Simulation summary

## Si3H8(a) + Cl(a) → SiH3SiH2SiH2(a) + HCl(a) on tetragonal WSi2(112) (Si-terminated)
RPBE//rev-vdW-DF2 results
reaction barrier referenced to the separately adsorbed reactants: 1.65 eV